Compound  Space group  Case  Method  Result  experimental value
S2 Ta1  R-3m  at 1.5 GPa  r²SCAN+D3(BJ)  lattice constant a 3.346 Å; unit cell dimension c 35.12 Å; calculated density 7.172 g/cm³; mean NN distance 2.459 Å; shortest Ta nearest-neighbour distance 2.458 Å; distance from Ta to its farthest first-shell neighbor 2.459 Å  S2 Ta1 (2s, P63/mmc) at ambient pressure: density = 6.93 g/cm³ (x-ray); S2 Ta1 (delta, R-3m) at ambient pressure: a = 3.34, c = 35.94 Å
Ag3TlZrS4  P-43m  -  hybrid DFT (HSE06)  calculated density 4.940 g/cm³; mean NN distance 2.557 Å; lattice constant a 6.310 Å; ⟨d_NN⟩ (Zr site, 4-fold coordination) 2.405 Å  -
Ba1 Cu2 S4 Ti1  I222  at 1.5 GPa  sX-LDA  calculated E_gap 1.73 eV  -
CsCrTe2  R3m  +0.5% biaxial strain in the (0001) plane  MACE-MPA-0 (machine-learned potential)  volume 33.9 Å3/atom  -